{"compound": "monoclinic SbSe6IF6", "space_group": "No. 13", "method": "DFT-HSE06", "theoretical direct band gap [eV]": 2.33, "theoretical SOC-corrected band gap [eV]": 2.26, "theoretical direct band gap with SOC [eV]": 2.32}